Calculated properties

r²SCAN gives a neutral In vacancy (site 2 of 2) in TlIn4I5 (C2/m) (30-atom cell, from the pure elements) (remark: doubtful: it includes the strain energy of another functional's geometry) a formation energy of 0.46 eV. N12 predicts that a neutral magnesium-on-tellurium antisite (site 4 of 6) in Mg₃HgZn₂Te₆ (P3m1) (36 atoms per supercell, pure elements as reference) (remark: doubtful) has a formation energy of 4.77 eV. r²SCAN predicts that a (11-20)-oriented surface of La₂ZnCrO₆ (R-3) (8.3 Å thick layer) has a largest local magnetic moment (spin contribution) of 1.729 μB. r²SCAN predicts that neutral interstitial selenium in Y₆CSe₅ (C2/m) (36 atoms/cell) has a maximum atomic displacement in the host lattice of 1.348 angstrom. WC predicts that K3AgH4 (Imm2) has an E_f of -0.12 eV atom⁻¹. HSE predicts that an antimony-on-niobium substitution (site 1 of 2) in Nb₃CN₂ (R32) (substituted fraction x = 1/24) has a substitutional energy of 6.81 eV. GGA-PBEsol gives a (110)-oriented surface of Nb₅Pt₄Cu (P4/mmm) (5.9 Å thick layer) (remark: doubtful) an average DOS within approximately ±0.2 eV of the Fermi level of 0.908 states/eV per atom. r²SCAN gives a neutral arsenic-site vacancy in zircon-type ScAsO₄ (36 atoms per supercell, pure elements as reference) a formation energy of 8.84 eV. r²SCAN+SOC predicts that a neutral indium-on-mercury antisite (11-fold site) in Ba₃Hg₁₀In (C2/m) (28 atoms/cell) has an average DOS within approximately ±0.4 eV of the Fermi level of 0.460 states/eV per atom. GGA-PBEsol predicts that a (010) slab of LaIrAl (about 8 Å thick, orientation given in the ordered crystal's axes, with gallium in place of the outermost aluminum) has a mean nearest-neighbour (NN) spacing of 2.643 angstrom, a vertical height h between the lowest and highest atoms of 6.477 angstrom and a d_NN between a substituted site and the rest of the film of 2.563 angstrom. r²SCAN+D3(BJ) gives a neutral tin-site vacancy (next to 3 S and 3 Se) in TiSn₃S₆Se₂ (P-3m1) (36 atoms per supercell, pure elements as reference) a formation energy of 2.16 eV. LDA gives a (11-20)-oriented surface of HgAsP (P3m1) (10.5 Å thick layer) an average DOS within approximately ±0.2 eV of the Fermi level of 0.157 states/eV per atom.